First-principles data

Q: What does r2SCAN give for TiCaN₂ (P4/nmm)?
A: The ⟨V_Bader⟩(Ca) is 13.1 Å3, the ⟨V_Bader⟩(Ti) is 7.8 Å3 and the ⟨V_Bader⟩(N) is 16.5 Å3.

Task: estimate the r2SCAN result for Ti3Rh4Al8 (Fm-3m).
Answer: ⟨V_Bader⟩(Ti) 10.9 Å3, ⟨V_Bader⟩(Rh) 31.5 Å3 and ⟨V_Bader⟩(Al) 7.8 Å3

Q: What does r2SCAN give for Ga₃Nb₅ (I4/mcm)?
A: The ⟨V_Bader⟩(Nb) is 16.5 Å3 and the ⟨V_Bader⟩(Ga) is 17.4 Å3.

Task: estimate the r2SCAN result for CaLaNi2P2 (P-3m1).
Answer: ⟨V_Bader⟩(Ca) 13.2 Å3, ⟨V_Bader⟩(La) 20.6 Å3, ⟨V_Bader⟩(Ni) 15.7 Å3 and ⟨V_Bader⟩(P) 22.7 Å3